{"formula": "one Fe atom on free-standing graphene with a single C vacancy", "xc": "RPBE on r²SCAN+rVV10 geometries", "remark": "the same calculation in r2SCAN+rVV10 missed its lab check", "E_b at the lowest-energy site, relative to the free atom (positive = bound) [eV]": 6.26, "energy change from an adatom on the pristine sheet to the most stable site [eV]": -6.29}
{"formula": "one Cr atom on a free-standing pristine MoTe2 monolayer with the trigonal prismatic 1H structure", "xc": "rev-vdW-DF2 on r²SCAN+rVV10 geometries", "remark": "the same calculation in r2SCAN+rVV10 missed its lab check", "E_b at the lowest-energy site, relative to the free atom (positive = bound) [eV]": 2.73}
{"formula": "one iridium atom on free-standing monolayer 1H-MoS2 with one molybdenum vacancy", "xc": "rev-vdW-DF2 on r²SCAN+rVV10 geometries", "remark": "the same calculation in r2SCAN+rVV10 missed its lab check", "E_b at the lowest-energy site, relative to the free atom (positive = bound) [eV]": 10.58, "energy change from an adatom on the pristine sheet to the most stable site [eV]": -7.12}
{"formula": "isolated Co atom on suspended single-layer h-BN containing a hexavacancy whose 6 edge atoms are each passivated by one H", "xc": "HSE06+rVV10 on r²SCAN+rVV10 geometries", "remark": "the same calculation in r2SCAN+rVV10 missed its lab check", "E_b at the lowest-energy site, relative to the free atom (positive = bound) [eV]": 0.40, "E_TS − E_free atom for penetration through the sheet [eV]": 0.43, "energy change from an adatom on the pristine sheet to the most stable site [eV]": -0.13, "ΔE_TS for passing through the sheet (ref. adatom on pristine sheet) [eV]": 0.69}
{"formula": "1T-PtSe2 monolayer, free-standing, with adjacent upper-face and lower-face Se vacancies at minimum separation and one W atom", "xc": "RPBE on r²SCAN+rVV10 geometries", "remark": "the same calculation in r2SCAN+rVV10 missed its lab check; a lower state that displaces an atom of the sheet isn't counted", "E_b at the lowest-energy site, relative to the free atom (positive = bound) [eV]": 5.23}
{"formula": "In adatom on a free-standing GaSe monolayer containing a single top-layer Se vacancy", "xc": "rev-vdW-DF2 on r²SCAN+rVV10 geometries", "remark": "the same calculation in r2SCAN+rVV10 missed its lab check", "E_b at the lowest-energy site, relative to the free atom (positive = bound) [eV]": 1.87, "E_TS − E_free atom for penetration through the sheet [eV]": 0.31, "energy change from an adatom on the pristine sheet to the most stable site [eV]": -0.92, "ΔE_TS for passing through the sheet (ref. adatom on pristine sheet) [eV]": 1.25}
{"formula": "one Ru atom on a free-standing pristine MoTe2 monolayer with the trigonal prismatic 1H structure", "xc": "RPBE on r²SCAN+rVV10 geometries", "remark": "the same calculation in r2SCAN+rVV10 missed its lab check", "E_b at the lowest-energy site, relative to the free atom (positive = bound) [eV]": 3.50, "E_TS − E_free atom for penetration through the sheet [eV]": -1.50}
{"formula": "CuAl2", "sg": "#140", "case": "interstitial H paired with interstitial N, θ phase structure, 96-site supercell, 1.03 Å apart, sharing 2 host neighbours, H beside 3 Al, N beside 3 Al", "xc": "PBEsol on rescaled r²SCAN geometries", "remark": "not checked against measurements", "E_bind (> 0 attractive, < 0 repulsive) [eV]": -1.050}
{"formula": "one In atom on free-standing graphene with a divacancy whose 4 rim atoms are replaced by N and O in turn", "xc": "r²SCAN+rVV10", "remark": "this method missed its lab check", "E_b at the lowest-energy site, relative to the free atom (positive = bound) [eV]": 2.62, "E_TS − E_free atom for penetration through the sheet [eV]": -0.36, "energy at the most stable site relative to bulk In [eV]": 0.03, "energy relative to bulk In at the transition state for passing through [eV]": 2.29, "energy change from an adatom on the pristine sheet to the most stable site [eV]": -1.68, "ΔE_TS for passing through the sheet (ref. adatom on pristine sheet) [eV]": 0.58}
{"formula": "isolated Cu atom on free-standing monolayer octahedral (1T) PtSe2 with one Pt site vacant", "xc": "r²SCAN+rVV10", "remark": "this method missed its lab check; a much deeper state that heals the lattice may be missing; a lower state that displaces an atom of the sheet isn't counted", "E_b at the lowest-energy site, relative to the free atom (positive = bound) [eV]": 3.55, "energy at the most stable site relative to bulk Cu [eV]": 0.59, "energy change from an adatom on the pristine sheet to the most stable site [eV]": -1.43}
{"formula": "one Ga atom on free-standing pristine monolayer 1T-SnS2", "xc": "r²SCAN+rVV10", "remark": "this method missed its lab check", "E_b at the lowest-energy site, relative to the free atom (positive = bound) [eV]": 2.88, "E_TS − E_free atom for penetration through the sheet [eV]": 0.75, "energy at the most stable site relative to bulk Ga [eV]": 0.15, "energy relative to bulk Ga at the transition state for passing through [eV]": 3.78}
{"formula": "Cu", "sg": "#225", "case": "pair of substitutional F and S atoms on the Cu sublattice, 108-site supercell", "xc": "DFT-r2SCAN", "remark": "this method missed its lab check on indium's pairs in Cu and Ag; the two sharing one site, which wasn't tried, may be lower", "binding energy (most stable structure identified, positive for attraction and negative for repulsion) [eV]": 0.492}
{"formula": "single Pt atom on suspended single-layer 1H-NbS2 with one V_S in the top face", "xc": "rev-vdW-DF2", "remark": "the same calculation in r2SCAN+rVV10 missed its lab check", "E_b at the lowest-energy site, relative to the free atom (positive = bound) [eV]": 5.78, "E_TS − E_free atom for penetration through the sheet [eV]": -3.52, "energy at the most stable site relative to bulk Pt [eV]": 0.13, "energy relative to bulk Pt at the transition state for passing through [eV]": 2.39, "energy change from an adatom on the pristine sheet to the most stable site [eV]": -1.51, "ΔE_TS for passing through the sheet (ref. adatom on pristine sheet) [eV]": 0.75}
{"formula": "lone Hf atom on free-standing graphene with a divacancy edge-decorated by one H per rim atom (4 rim atoms)", "xc": "HSE06+rVV10 on r²SCAN+rVV10 geometries", "remark": "the same calculation in r2SCAN+rVV10 missed its lab check; a lower state that displaces an atom of the sheet isn't counted", "E_b at the lowest-energy site, relative to the free atom (positive = bound) [eV]": 3.76, "energy change from an adatom on the pristine sheet to the most stable site [eV]": -2.14}
{"formula": "one Ir atom on substrate-free graphene with a complex of one C vacancy and 3 N substitutionals on its rim sites", "xc": "HSE06+rVV10 on r²SCAN+rVV10 geometries", "remark": "the same calculation in r2SCAN+rVV10 missed its lab check", "E_b at the lowest-energy site, relative to the free atom (positive = bound) [eV]": 3.99, "E_TS − E_free atom for penetration through the sheet [eV]": -1.77, "energy change from an adatom on the pristine sheet to the most stable site [eV]": -2.82, "ΔE_TS for passing through the sheet (ref. adatom on pristine sheet) [eV]": -0.59}
{"formula": "isolated Cs atom on suspended pristine bilayer SiO2 (hexagonal)", "xc": "HSE06+rVV10 on r²SCAN+rVV10 geometries", "remark": "the same calculation in r2SCAN+rVV10 missed its lab check", "E_b at the lowest-energy site, relative to the free atom (positive = bound) [eV]": 0.60, "E_TS − E_free atom for penetration through the sheet [eV]": 2.23}